| Formula | Case | Functional | Remark | C_Q(⁶⁷Zn) [MHz] |
|---|---|---|---|---|
| amorphous InGaZnO4 of low density (4.75 g/cm³) | Zn atom (bonded to 4 O; 3.70 Å from the defect) at an O vacancy (charge +2; the missing O was bonded to 2 In and 2 Zn; nearest metals Zn at 1.9 Å, Zn at 2.3 Å, In at 2.3 Å, In at 3.0 Å and Zn at 3.3 Å) | LAK on r2SCAN geometries | such values missed their lab check; a learned potential made the glass; the structure isn't a minimum in HSE06; includes a lasting rearrangement of the glass | 24.9 |